{"compound": "Ca2SiTeSe3", "space_group": "Amm2", "method": "PET-OMat-S (machine-learned potential)", "remark": "doubtful: the cell and its end members may not have kept one structure", "energy of mixing from Ca2SiSe4 and Ca2SiTe4 in the Cmmm structure [meV/atom]": -13.55}